Calculated properties

crystal & symmetry & functional & polarization extinction ratio (PER) of the wire grid at 248 nm [dB] & wire-grid transmittance T at λ = 248 nm [%] \\
\hline
PdSi$_{3}$Sr$_{2}$ & P6/mmm, #191 & Meep, on r²SCAN & 21.5 & 43 \\